Simulation summary

Crystal & Symmetry & Theory & Result \\
\hline
Pb2InNbO6 & P4/mmm & PBEsol+U & electron effective mass 0.42 m0 \\
CoNiAsI & P3m1, #156 & rev-vdW-DF2 & density of states N(E) averaged over approximately EF ± 0.2 eV 0.870 states/eV per atom; average Fermi velocity 3.120 10⁵ m/s \\